Calculated properties

| Crystal | Symmetry | System | Functional | Remark | Result |
|---|---|---|---|---|---|
| Ga$_3$B$_2$NP$_4$ | R3m | (11$\bar{2}$0) face, film thickness 5.2 Å | HISS+SOC | - | electron affinity 5.11 eV |
| Mg$_3$PdAl$_3$SnGe | P$\bar{6}$ | - | TPSS | doubtful: it includes the strain energy of another functional's geometry | formation energy -0.31 eV/atom |
| MgTi$_2$C | R$\bar{3}$m | (11$\bar{2}$0) face, film thickness 6.1 Å | r2SCAN+D3(BJ) | - | work function 3.32 eV |
| Rb$_2$LiSb | Cmcm | - | rMGGAC | - | onset of strong absorption (10 per μm) 2.435 eV; reflectance at 589 nm 24.40 %; refractive index at 589 nm 2.945; extinction coefficient at 589 nm 0.138; refractive index at 193 nm 1.280; extinction coefficient at 193 nm 0.918 |
| BaSr$_2$Cu | - | (11$\bar{2}$0) thin film, approximately 9 Å thick, indexed in the ordered unit cell, with K on the outermost Ba sites | GGA-PBEsol | - | work function 2.49 eV |
| NiTi$_2$O$_5$ | Cmcm | (001) face, film thickness 9.8 Å | r2SCAN+rVV10 | doubtful: it includes the strain energy of another functional's geometry | surface energy 1.58 J/m2 |
| SnGe | P-4m2 | Sb substituting for Sn (site 1 of 2), 1 in 16 | vdW-DF-cx | - | density of states within about 0.4 eV of the Fermi level 0.168 states/eV per atom |
| La$_5$Ga$_2$ | Ibam | - | HSE | - | density of states within about 0.4 eV of the Fermi level 0.844 states/eV per atom |
| CuNiO$_2$ | C2/m | - | r²SCAN | doubtful | shortest distance between two atoms 1.965 Å |
| Cs$_2$BaI$_4$ | C2/m | (010) face, film thickness 7.6 Å | HSE | - | electron affinity 1.96 eV |
| KICl2 | R-3m | neutral H interstitial, 28-atom cell, from the pure elements | r²SCAN | - | formation energy 0.40 eV |
| AgCu$_3$Ni$_2$Sn$_2$ | R$\bar{3}$m | (11$\bar{2}$0) face, film thickness 8.6 Å | HSE | doubtful: it includes the strain energy of another functional's geometry | surface energy 1.04 J/m2 |
| RuFeP2 | Pmc21 | neutral P-on-Ru antisite, 32-atom cell | GGA-PBEsol | - | mean outward shift of the defect site's first shell of neighbours 0.067 Å; largest shift of a host atom 0.286 Å |
| ThNiSi | I4$_1$md | (100) face, film thickness 8.1 Å | r²SCAN | - | surface energy 1.76 J/m2 |
| Zr2InSn | P4/mmm | - | r²SCAN | - | lattice constant a 4.488 Å; lattice constant c 4.379 Å |
| H$_2$VSeO$_5$ | P$\bar{1}$ | S replacing O (S$_{O}$) (next to 1 Se and 2 V), sublattice concentration 1/20 | DFT-LDA | - | net spin moment of the cell 4 μB; largest spin moment on one atom 1.111 μB |
| Pt5In | - | (010) film, about 12 Å thick, with Ni for the outermost Pt | BLYP | - | work function 3.86 eV |
| YRh$_4$Ga$_2$Al | R$\bar{3}$m | neutral Y monovacancy (V$_{Y}$), supercell of 32 atoms | HSE | - | density of states within about 0.4 eV of the Fermi level 0.172 states/eV per atom |
| BeAg2SnTeS3 | P1 | - | HSE | - | theoretical band gap 1.78 eV |
| β-indium monoselenide | - | Ru replacing In (Ru$_{In}$), sublattice concentration 1/16 | r2SCAN+D3(BJ) | - | net spin moment of the cell 1 μB; largest spin moment on one atom 0.671 μB |
| TiTaAl4 | Cmcm | Ag substituting for Ti, 1 in 6 | r²SCAN | - | lattice constant a 3.917 Å; lattice constant b 12.14 Å; lattice constant c 8.007 Å; mean distance from the doped site to its 12 nearest neighbours 2.836 Å; change in volume per atom 0.509 % |
| Y$_{12}$Ni$_6$Sn | Im$\bar{3}$ | Pt replacing Ni (Pt$_{Ni}$), sublattice concentration 1/12 | GGA-PBEsol | - | density of states within about 0.4 eV of the Fermi level 0.837 states/eV per atom |
| HfZrCN | P3m1 | - | optB88-vdW | - | density of states within about 0.4 eV of the Fermi level 0.226 states/eV per atom |
| Rb$_2$Li$_2$Zn$_2$TeS$_3$ | C2 | - | PBE0 | - | theoretical band gap 3.68 eV |